First-principles data

HSE06 predicts that interstitial H in diarsenic triselenide [C2/m] has a H–Se nearest-neighbour bond length for charge +1 of 1.47 angstrom and a H–Se nearest-neighbour bond length for charge -1 of 1.50 angstrom. HSE06 predicts that interstitial H in hexagonal cadmium(II) selenide has a H–Se nearest-neighbour bond length for charge +1 of 1.47 angstrom. HSE06 gives interstitial H in cristobalite-like germanium(IV) selenide [I-42d] a H–Se nearest-neighbour bond length for charge +1 of 1.49 angstrom and a H–Se nearest-neighbour bond length for charge -1 of 1.51 angstrom.